* reaction Rh(acac)3(g) + 5/2 SiH2Cl2(g) → RhSi(s) + 3 CH3CCH(g) + 3/2 SiCl2(g) + 3 CH2CO(g) + 2 HCl(g) + 3 H2O(g), acac: acetylacetonate: ωB97M-V with measured sublimation enthalpies and rev-vdW-DF2's formation energy of the solid (remark: this method missed its lab check) reaction enthalpy ΔH at T = 298 K 9.79 eV
* reaction 1/2 [RhCl(CO)2]2(g) + 1/3 NH3(g) → Rh(s) + 2 CO(g) + 1/6 N2(g) + HCl(g): ωB97M-V with measured sublimation enthalpies (remark: this method missed its lab check) reaction enthalpy ΔH at T = 298 K 0.71 eV
* reaction Ir(MeCp)(cod)(g) + 7 N2H4(g) → Ir(s) + 14 HCN(g) + 33/2 H2(g), cod: 1,5-cyclooctadiene: ωB97M-V with measured sublimation enthalpies (remark: this method missed its lab check) reaction enthalpy ΔH at T = 298 K 12.35 eV
* reaction Ru(EtCp)2(g) + 5 CH3CH2OH(g) → Ru(s) + 5 CH3CHO(g) + 7 C2H4(g): ωB97M-V with measured sublimation enthalpies (remark: this method missed its lab check) reaction enthalpy ΔH at T = 298 K 6.16 eV